Simulation summary

compound & space group & functional & density ρ [g/cm³] & cohesive energy [eV per atom] & N(E$_F$) [per eV per atom] \\
\hline
Zn$_8$K$_3$Sb$_6$As$_2$ & I4/mmm & r²SCAN+rVV10 & 5.35 & 2.32 & 0.312 \\